Calculated properties

Crystal & Space group & Method & Remark & Surface energy [J/m2] \\
\hline
Ta₄AgY₁₁O₂₈(011) slab & P2 & DFT (r2SCAN) & may be polar & 1.15 \\